formula; symmetry; functional; R(450 nm) [%]; R(550 nm) [%]; R(633 nm) [%]; R(650 nm) [%]
Au4 In2 Sr3; C2/m; r2SCAN; 51; 57; 54; 54
Hf1 Ni1 Ru1 Zn1; Pmmm; r2SCAN; 51; 57; 60; 59
CuAg6; C2/m; r2SCAN; 71; 89; 96; 96
LaSc2MgCu4; R-3m; r2SCAN; 45; 56; 57; 60
NiAs-type BeTe; P63/mmc; r2SCAN; 42; 56; 50; 49
Al2 Ga1 Pd1 Sc4; R-3m; r2SCAN; 46; 50; 50; 50
Co2 Fe1 Ni9; P4/mmm; r2SCAN; 66; 67; 68; 68
Ti3Rh2Pd3; P-62m; r2SCAN; 52; 50; 52; 53